| crystal | space group | system | method | remark | result |
|---|---|---|---|---|---|
| B diffusion toward the bulk at the Mo/Si-terminated (110) face of MoSi₂ in its tetragonal form | - | 1.9 B/nm², most stable site at depth ≤ 2.15 Å → most stable site at 2.15–4.3 Å depth | rev-vdW-DF2 + harmonic transition-state theory | not checked against measurements; metastable, as a structure with a displaced host atom lies lower; the saddle leads to a state with a displaced host atom | log10 of the rate constant in s⁻¹ (200 °C) -6.6; log10 of the rate constant in s⁻¹ (300 °C) -3.2; log10 of the rate constant in s⁻¹ (400 °C) -0.8 |
| Re adatom on a free-standing 1T-SnS₂ monolayer containing a single top-layer S vacancy | - | - | RPBE on r2SCAN+rVV10 geometries | not checked against measurements; a trap on the path costs more to leave; from below, a trap on the path costs more to leave | barrier to pass through the sheet from where it lands (from above) 1.08 eV; barrier to pass through the sheet from where it lands (from below) 1.93 eV |
| CH₃OH* → CH₂OH* + H* on Ru(0001) at a TMM precoverage of 2.9 nm⁻² | - | 1.02 nm² cell, tmm: trimethylenemethane | harmonic transition-state theory on RPBE//rev-vdW-DF2 | - | log10 of the forward rate constant in s⁻¹ (200 °C) -7.9; log10 of the forward rate constant in s⁻¹ (300 °C) -4.7; log10 of the forward rate constant in s⁻¹ (400 °C) -2.5; log10 of the backward rate constant in s⁻¹ (300 °C, per site at unit coverages) 8.9; log10 of the reaction probability per collision from the gas (300 °C, if the layer doesn't block it) -20.3 |
| β-Ga₂O₃ | C2/m, #12 | Zn_Ga–C_O complex, charge 0, spin 1/2, on the Ga site with 4 O at a mean 1.84 Å and the O site with 3 Ga at a mean 1.87 Å, about C1 symmetry, nucleus: Ga with 4 O at 1.80 to 2.00 Å, 2.8 Å from the atom with the most spin | PBEsol on HSE06 geometries | the isotropic part lacks core polarization | isotropic ⁶⁹Ga hyperfine coupling a 103 MHz; axial ⁶⁹Ga hyperfine coupling b (A∥ = a + 2b) 7.23 MHz |
| Mn-for-Si substitution at the (101) twin boundary of C54-TiSi₂ | - | coverage of 2.49 solute atoms per nm², with c the longest axis and a the shortest | r2SCAN + Landauer transport | this method missed its lab check on pure metals' clean boundaries; what a magnetic solute adds depends strongly on the functional; may not be converged | specific resistance of one spin channel alone (spin up) 1.83 fΩ m²; specific resistance of one spin channel alone (spin down) 3.52 fΩ m² |
| monoclinic ZrO2 | P21/c | Os on Zr's site, charge +1, spin 3/2, about C1 symmetry, nucleus: Zr with 7 O at 2.04 to 2.35 Å, 3.38 Å from the atom with the most spin | PBEsol on HSE06 geometries | hardly checked against measurements for such a metal; the isotropic part is numerically unsure by about 3 MHz; the isotropic part lacks core polarization | isotropic ⁹¹Zr hyperfine coupling a -6.50 MHz |
| α-quartz SiO2(0001) with 9.7 geminal silanols per nm² | - | etch step (*O)SiF3 + FNO(g) → *ONO + SiF4(g) (FNO breaking the last Si-O back bond; once the site has reacted with 1 HF), 1.44 nm² cell | HSE06-D3(BJ)//r2SCAN+rVV10 | r2SCAN+rVV10 missed its lab check on barriers; a lower path may exist | activation barrier (from the adsorbed state) 1.16 eV; transition-state energy (relative to the separated reactants) 0.96 eV; reverse barrier (from the adsorbed products) 1.11 eV; overall barrier (largest rise from any state to a later one, desorption included) 1.16 eV |
| bixbyite In₂O₃ | Ia-3, #206 | Mo_In defect, charge +2, spin 1/2, on the In site with 6 O at a mean 2.19 Å, about C2 symmetry, nucleus: In with 6 O at 2.17 to 2.22 Å, 5.12 Å from the atom with the most spin | HSE06 | the isotropic part lacks core polarization | principal ¹¹⁵In hyperfine value (smallest in size) 7.18 MHz; principal ¹¹⁵In hyperfine value (middle in size) 7.21 MHz; principal ¹¹⁵In hyperfine value (largest in size) 7.91 MHz |
| cyclo[CCH₂CH₂CHCHCH₂CH₂CH] on Ir(211) with O precoverage 3.7 atoms nm⁻² | - | slab area 1.09 × 10⁻¹⁴ cm² per cell | rev-vdW-DF2 | - | shortest bond from adsorbate C to surface Ir 2.06 Å; longest C-C bond length within the adsorbate 1.54 Å |
| bare Pd(111) | - | ordered monolayer of the phosphonic acid C8H19O3P (R-PO(OH)2 → RPO3H* + ½ H2, R = octyl), 5.09 molecules per nm², 1 per cell | rev-vdW-DF2 | not checked against measurements; r2SCAN+rVV10's magnetism here may be an artefact | reaction energy per molecule (from the uncoated surface and the gas, negative if favourable) -1.42 eV; reaction energy per area (from the uncoated surface and the gas, negative if favourable) -7.2 eV/nm²; work function of the uncoated surface 5.60 eV |
| Ta | Im-3m | Sb on Ta's site at the 1/2⟨111⟩ edge dislocation, Burgers vector 1/2⟨111⟩, line along ⟨112⟩, glide plane (110), one defect per 8.0 Å of line | PBEsol | the same calculation in r2SCAN missed its lab check | binding energy to the dislocation (positive if they attract) 0.27 eV |
| interstitial O near the interface of amorphous Al2O3 on amorphous InGaZnO4 | - | 0.5 Å into the amorphous InGaZnO4 from interface 2, bonded to 1 O + 1 Zn at charge +2, bonded to 1 Al + 2 In + 1 Zn at charge -2 | HSE06 | one site in one model; its depth differs with its charge; this method missed its lab check | isotropic O-17 hyperfine coupling of the atom with the most spin (charge state -1) -41.1 MHz |
| amorphous oxide with a metal composition of In:Ga:Zn = 10:1:1 | - | O atom (neighbours Zn at 1.91 Å (which has 4 O), In at 2.13 Å (6 O), In at 2.21 Å (5 O), In at 2.50 Å (6 O)), defect-free, melt-quenched sample 7, broadened by 1 eV, energy scale aligned to the experimental peak of ZnO | r2SCAN with half a core hole | such values missed their lab check; a learned potential made the glass | onset of the O K-edge absorption (where the cross-section reaches 0.25 Mb) 531.01 eV; centroid of the O K-edge absorption (over 528 to 548 eV) 538.42 eV; peak energy of the O K-edge absorption (1st of 2 peaks) 533.3 eV; peak energy of the O K-edge absorption (2nd of 2 peaks) 538.8 eV |
| elementary step CH₂N* → HCN* + H* on the Si-terminated (110) surface of Mo₃Si at a preadsorbed Si coverage of 17.7 nm⁻² | - | slab area 1.35 × 10⁻¹⁴ cm² per cell | RPBE//rev-vdW-DF2 | the surface itself rearranges; the layer rearranges into a lower form than its reference; the search may have missed a lower arrangement of the layer | reverse activation barrier from the separately adsorbed products 0.83 eV |
| rutile TiO₂ with 1 Ti replaced by Mg and 1 oxygen vacancy in a supercell of 8 formula units | - | (110) film commensurately strained to a MoO₂ substrate, minimum-energy configuration among those examined, P1, ideal rutile axes ordered a ≤ b | r2SCAN+rVV10 | not checked against measurements; for one orientation of the dopants; the film keeps a shear from its dopants' order | lattice constant a 4.775 Å; lattice constant b 4.786 Å; lattice constant c 2.781 Å |
| initially bare Ag(111), after adsorbing 3.5 S per nm² | - | reaction 1/2 S2(g) → S(surface), 0.86 nm² cell | RPBE//r2SCAN+rVV10 | r2SCAN+rVV10 missed its lab check | mean reaction energy (from zero up to this coverage) -0.72 eV; mean reaction energy (from 1.2 per nm² up to this coverage) -0.74 eV |
| Zr_Ru substitutional defect in amorphous Ru₅₀Ti₅₀ | - | mean across local environments, one per site | r2SCAN | not checked against measurements; a learned potential made the glass; only 2 sites gave a value; sites were chosen for an easy hop of the host's atom | binding energy to a neighbouring Ru vacancy (positive if they attract) -0.11 eV |
| Si-Ge bond breaking by HF(aq) plus H₃O⁺(aq) in SiGe modeled as a Si(OH)₃-GeH₃ cluster | - | 3 more waters included explicitly, 1 mol dm⁻³ etchant with its components already associated, proceeds associatively | B3LYP-D4/C-PCM | this method missed its lab check; ωB97M-V's barriers for Ge and SiGe are far above those from measured etch rates | Gibbs energy rise at 25 °C (between the two points that set ωB97M-V's barrier) 88.0 kJ/mol |
| bare Mo(110) surface | - | C atom (bonded to 2 H and O, and to 2 Mo of the surface) of intact adsorbed HCHO, coverage 0.89 × 10¹⁴ cm⁻² | r2SCAN+rVV10 | - | shortest bond length C-H 1.10 Å; longest bond length C-H 1.14 Å; bond length C-O 1.43 Å; shortest bond length C-Mo (to the surface) 2.27 Å; longest bond length C-Mo (to the surface) 2.45 Å; height above the adsorbate-free surface's top heavy atom 1.7 Å |
| aqueous oxidation of the Si-Si bond of SiF-Si at a corner of a ten-atom cage cut from silicon and capped with H, as on a (111) face (a cluster model of silicon) by H2SO5 | - | extra explicit H2O: 3, etchant: 1 M and preassociated, oxidation: single-step | PBE0-D3(BJ)/SMD//B3LYP-D4 | this method missed its lab check | Gibbs energy barrier at 25 °C (largest rise from the reactants or any minimum reached first) 101.5 kJ/mol; log10 of the Eyring rate per bond in s⁻¹ (25 °C, 1 mol/L of preassociated etchant) -5.0 |
| bare Co(0001) surface | - | surface Co atom (bonded to 9 Co, and to 2 C and Co of the adsorbate; 0.2 Å above the adsorbate-free surface's top heavy atom; one of 2 alike) beside intact adsorbed CoCp2, coverage 1.19 × 10¹⁴ cm⁻² | RPBE ΔSCF on r2SCAN+rVV10 geometries | its lab check passed, but had no case like this; partly dissociated, with a bond stretched by over 18%; its calibration, in a metal, may not carry over; at best metastable, as a reacted form is lower; about the mean of a spin-split line | core-level Co 2p3/2 binding energy (from the Fermi level, calibrated to one measured line) 778.15 eV |
| aqueous equilibrium [Zr(OH)4(H2O)2] + H3P2O7⁻ + H⁺ ⇌ [Zr(P2O7)(H2O)6] | - | ligand, in any protonation state: pyrophosphate | r2SCAN-D4/SMD//B3LYP-D4 with 12 explicit outer waters | not checked against measurements, and ωB97M-V/SMD's mean absolute error on binding constants is 2.5 log units; a species often fell apart among outer waters | log10 of the equilibrium constant at 25 °C 11.6 |
| fluorinated monoclinic HfO2(-111), with 18.3 F per nm² | - | ligand transfer F* + AlCl(CH3)2 → Cl* + AlF(CH3)2, which hands Cl to a top Hf atom (originally bonded to 5 F and 3 O), 1.31 nm² cell | r2SCAN+rVV10 | not checked against measurements; the ligand ends on another atom; the starting site has a lower form; the surface is metastable, as it has a lower form | reaction energy (from the most strongly bound state found to the separated products) 1.85 eV |
| θ-Al₂O₃ | C2/m, #12 | Hf_Al defect, Al sublattice position coordinated by 6 O atoms, mean separation 1.93 Å, total spin magnetization 0 μB (charge state +1), 1 μB (charge state 0) | HISS + one-dimensional multiphonon theory with HSE06 coupling | near or past the s-wave limit, so it only shows fast capture; such values missed their lab check badly, and real capture can be far faster | direct multiphonon capture cross-section at 300 K (electron capture at charge +1) 1e-12 cm² |
| CdSe (cadmium selenide) | F-43m, #216 | stretched along [100], otherwise unconstrained | r2SCAN | past the first instability in r2SCAN | volume change (at 27.5% tensile strain) 5.3 %; volume change (at 30% tensile strain) 6.1 %; volume change (at 32.5% tensile strain) 7.0 %; volume change (at 35% tensile strain) 8.0 %; volume change (at 37.5% tensile strain) 9.0 %; volume change (at 40% tensile strain) 10.0 % |
| the reaction Ni(CH2CHCH2)2* → Ni(CH2CHCH2)(CH2CHCH)* + H* on Ni/Si-terminated NiSi(111) precovered with 2.6 N(CH3)2 per nm² | - | 1.16 nm² cell | optB88-vdW//rev-vdW-DF2 | the same calculation in rev-vdW-DF2 missed its lab check on clean surfaces' barriers; the layer rearranges into a higher form than its reference, and a lower one may exist; it binds differently on the clean surface | energy of the transition state less that on the clean surface, both relative to the gas 1.20 eV |
| the reaction CH3CH* → CH3C* + H* on Al/Ru-terminated RuAl(110) | - | - | RPBE//rev-vdW-DF2 | not checked against measurements | reaction energy (each species adsorbed separately) -0.88 eV |
| 4H-SiC | P63mc | Nb on Si's site, 4H polytype, quasi-cubic (k) Si site, neutral, 1 unpaired electron, averaged over directions | r2SCAN + T-matrix and Boltzmann transport | this method missed its lab check; leaves out scattering by the defect's spin or reorientation; rough, as its electronic state depends on the k-points; the force constants are rough | lattice thermal conductivity at 300 K (1e17 defects/cm³) 425 W/(m K); lattice thermal conductivity at 300 K (1e18 defects/cm³) 397 W/(m K); lattice thermal conductivity at 300 K (1e19 defects/cm³) 301 W/(m K); lattice thermal conductivity at 300 K (1e20 defects/cm³) 153 W/(m K) |
| gaseous Se(OH)(OtBu)⁺ | - | doublet, cation of: (tert-butoxo)(hydroxo)selenium | ωB97X-D3(BJ) | - | Hirshfeld charge on the Se atom 0.68 e; Hirshfeld charge on the hydroxo ligand 0.07 e; Hirshfeld charge on the tert-butoxo ligand 0.25 e; Hirshfeld spin population on the Se atom 0.65; Hirshfeld spin population on the hydroxo ligand 0.14; Hirshfeld spin population on the tert-butoxo ligand 0.21 |
| wurtzite AlN | P63mc | Hf on Al's site next to interstitial H, charge -1, C1 symmetry, local vibrational mode: the highest of 3, mainly a stretch of Hf-H | RPBE at r2SCAN's lattice | - | harmonic wavenumber 1794 cm-1 |
| oxidation by aqueous H₂O₂ plus HF of the Si-Si back bond of SiHF-Si on an edge of an H-capped Si10 cluster ((100) model) | - | stepwise oxidation by 1 molar preassociated etchant with 3 added explicit waters | LC-ωPBE-D3(BJ)/SMD//B3LYP-D4 | this method missed its lab check; the change with temperature is unreliable | log10 of the Eyring rate per bond in s⁻¹ (80 °C, 1 mol/L of preassociated etchant) -1.2 |
| amorphous In-Ga-Zn oxide (In:Ga:Zn = 3:1:1) | - | O atom (neighbours Zn at 2.06 Å (which has 4 O), In at 2.14 Å (6 O), In at 2.20 Å (5 O), In at 2.22 Å (5 O); 2.68 Å from the defect) at an O vacancy (charge +2; the missing O was bonded to 2 In and 2 Zn; nearest metals Zn at 2.2 Å, In at 2.5 Å, Zn at 2.6 Å, In at 2.7 Å and Zn at 3.6 Å), 1 eV broadening, energy scale calibrated to ZnO's measured peak | r2SCAN with half a core hole | not checked against measurements; a learned potential made the glass | peak cross-section of the O K-edge absorption (1st of 3 peaks) 1.25 Mb; peak cross-section of the O K-edge absorption (2nd of 3 peaks) 0.81 Mb; peak cross-section of the O K-edge absorption (3rd of 3 peaks) 0.99 Mb |